Computed values

| Crystal | Space group | System | Method | Remark | Result |
|---|---|---|---|---|---|
| Pm-3m SrHg(110) on Fm-3m SrF2(110), fit 2 | - | - | r2SCAN+rVV10 | - | minimum distance across the interface d_min 2.46 Å; dipole-induced potential shift at the interface 2.17 eV |
| tetragonal magnesium fluoride (101) on cubic SrN2O6(111), lattice match 2 | - | - | r2SCAN+rVV10 | - | ideal work of separation (W_sep) 0.589 J/m²; minimum distance across the interface d_min 2.02 Å; dipole-induced potential shift at the interface -1.00 eV |
| cubic calcium oxide (100) on a silica(100) (P4_12_12) substrate, lattice match 2 | - | - | r2SCAN+rVV10 with HSE06 band edges | - | barrier height for electrons going from SiO2 to CaO -0.824 eV |
| CsCl-type TiRe(110) on B1 magnesium oxide (100) | - | - | r2SCAN+rVV10 | - | minimum distance across the interface d_min 1.99 Å; dipole-induced potential shift at the interface 2.23 eV |
| hexagonal close-packed osmium(0001) on cubic zirconium nitride (100) | - | - | r2SCAN+rVV10 | - | ideal work of separation (W_sep) 3.12 J/m²; minimum distance across the interface d_min 2.81 Å; contact potential difference Φ(Os) − Φ(ZrN) 3.36 eV |
| trigonal silver subfluoride (01-11) on antifluorite sodium telluride (110) | - | - | r2SCAN+rVV10 | this method failed a lab check: work of separation | ideal work of separation (W_sep) 0.906 J/m² |
| body-centered cubic tungsten(100)/cubic sodium bromide (100) stack | - | - | r2SCAN+rVV10 with HSE06 band edges | this method failed a lab check: a barrier's change between two metals on one substrate | n-type Schottky barrier 0.595 eV; p-type Schottky barrier 4.74 eV |
| B2 TmTl(110) on pyrochlore gadolinium titanate (110) | - | - | r2SCAN+rVV10 | this method failed a lab check: work of separation | ideal work of separation (W_sep) 1.62 J/m² |
| rock-salt niobium nitride (100)/B1 magnesium oxide (100) stack, lattice match 2 | - | - | r2SCAN+rVV10 with HSE06 band edges | this method failed a lab check: a barrier's change between two metals on one substrate | n-type Schottky barrier 2.01 eV; p-type Schottky barrier 4.68 eV |
| Fm-3m K2SiF6(111) on R-3m Ba3P2O8(0001) | - | - | r2SCAN+rVV10 | - | ideal work of separation (W_sep) 0.713 J/m²; minimum distance across the interface d_min 2.84 Å; dipole-induced potential shift at the interface 0.657 eV |
| cubic LaZn(110) on B3 aluminum antimonide (110) | - | - | r2SCAN+rVV10 | this method failed a lab check: work of separation | ideal work of separation (W_sep) 1.48 J/m² |
| cubic barium sulfide (100) on cubic zirconia(111) | - | - | r2SCAN+rVV10 | - | ideal work of separation (W_sep) 0.631 J/m²; minimum distance across the interface d_min 2.66 Å; dipole-induced potential shift at the interface -1.40 eV |
| Pm-3m NiAl(111) on P-1 In4Sn3O12(001), fit 2 | - | - | r2SCAN+rVV10 | - | minimum distance across the interface d_min 1.72 Å; dipole-induced potential shift at the interface -0.645 eV |
| I4/mmm In(001) on Fm-3m MgS(100) | - | - | r2SCAN+rVV10 with HSE06 band edges | this method failed a lab check: a barrier's change between two metals on one substrate | n-type Schottky barrier 1.54 eV; p-type Schottky barrier 2.29 eV |
| Fm-3m CaS(100) on Fm-3m Mg2Sn(110), fit 2 | - | - | r2SCAN+rVV10 with HSE06 band edges | - | barrier height for holes going from CaS to Mg2Sn -2.94 eV; barrier height for electrons going from Mg2Sn to CaS 0.416 eV |
| Fm-3m NaBr(110) on Pnma SrZnO2(001) | - | - | r2SCAN+rVV10 with HSE06 band edges | - | barrier height for holes going from NaBr to SrZnO2 -0.566 eV; barrier height for electrons going from SrZnO2 to NaBr 0.916 eV |
| WS2 on PtSTe | - | - | HSE06 with r2SCAN's spin-orbit shift | - | calculated bandgap of PtSTe 1.23 eV; calculated bandgap of WS2 2.04 eV |
| triclinic Al5O9Ti | P-1 | no spin | r2SCAN | - | volume 8.8 Å^3/atom |
| tetragonal Mg2NdSi2 | P4/mmm | - | r2SCAN | - | calculated density 3.94 g/cm^3; decomposition energy (negative if stable) -4 meV per atom; N(E_F) 0.29 per eV per atom |
| P3121 BeF2(10-10) on R-3c Ga2O3(10-11) | - | - | r2SCAN+rVV10 with HSE06 band edges | - | barrier height for holes going from BeF2 to Ga2O3 -2.59 eV; barrier height for electrons going from Ga2O3 to BeF2 3.84 eV |
| cubic Ta3Al2C(100) on body-centered cubic molybdenum(100) | - | - | r2SCAN+rVV10 | - | ideal work of separation (W_sep) 5.91 J/m²; minimum distance across the interface d_min 2.01 Å; contact potential difference Φ(Ta3Al2C) − Φ(Mo) 0.424 eV |
| rhombohedral diyttrium carbide (0001) on cubic SrHg(111) | - | - | r2SCAN+rVV10 | - | ideal work of separation (W_sep) 1.49 J/m²; minimum distance across the interface d_min 3.05 Å; contact potential difference Φ(Y2C) − Φ(SrHg) 0.993 eV |
| face-centered cubic gold(110) on orthorhombic nickel ferrite (100) [spinel (110)] | - | - | r2SCAN+rVV10 | this method failed a lab check: work of separation | ideal work of separation (W_sep) 1.13 J/m² |
| orthorhombic O4SiV2 | Pmma | - | r2SCAN | - | formation enthalpy -2.60 eV atom⁻¹ |
| hexagonal NiO3Sr | P6_3/mmc | - | HSE06 | - | calculated band gap 3.04 eV |
| TiTa2InB4 | Pmmm | (001) surface | r2SCAN | - | surface energy γ 1.49 J/m² |
| trigonal tin disulfide (0001) on cubic zirconia(111) | - | - | r2SCAN+rVV10 | - | ideal work of separation (W_sep) 0.451 J/m²; minimum distance across the interface d_min 3.23 Å; dipole-induced potential shift at the interface -0.464 eV |
| B1 lithium fluoride (100) on a cubic zinc aluminate (100) substrate | - | - | r2SCAN+rVV10 with HSE06 band edges | - | barrier height for holes going from LiF to ZnAl2O4 -0.804 eV; barrier height for electrons going from ZnAl2O4 to LiF 5.01 eV |
| orthorhombic B3HfW | Cmcm | partner: Cu(001) | r2SCAN+rVV10 | - | r2SCAN+rVV10 work of adhesion W_ad with Cu(001) 3.57 J/m²; wetting ratio with the copper (001) surface calculated using r2SCAN with the rVV10 van der Waals correction 0.87; interfacial energy γ with the copper (001) surface calculated using r2SCAN+rVV10 2.37 J/m² |
| Pm-3m PrCd(100) on Fm-3m LiF(100) | - | - | r2SCAN+rVV10 | - | minimum distance across the interface d_min 2.75 Å; dipole-induced potential shift at the interface 1.75 eV |
| cubic BW | Fm-3m | - | r2SCAN | - | total magnetic moment per atom 0.00 Bohr magnetons per atom |
| hexagonal zinc(0001) on cubic zinc sulfide (110), lattice match 4 | - | - | r2SCAN+rVV10 | this method failed a lab check: work of separation | ideal work of separation (W_sep) 0.377 J/m² |